DFT results

When B3 N1 Ti3 (Cmcm) is calculated with r2SCAN, the D<sub>calc</sub> is 4.79 g/cc, the energy relative to competing phases is 20 meV per atom, the cohesive energy is 6.63 eV atom⁻¹ and the D(E<sub>F</sub>) is 0.27 per eV per atom.